First-principles data

bare Co(0001) slab, surface Co atom (bonded to H and 9 Co, and to Si of the adsorbate; 0.1 Å above the adsorbate-free surface's top heavy atom) beside reacted SiH(NMe2)3 (split into C6H18N3Si (on Co) and H (on Co)), adsorbed at a surface density of 1.19 × 10¹⁴ per cm² by r²SCAN+rVV10 (remark: other products may be lower) => bond length d(Co-H) 1.67 angstrom, shortest Co–Co bond 2.46 angstrom, max. Co-Co bond distance 2.51 angstrom, bond length between surface Co and adsorbate Si 2.31 angstrom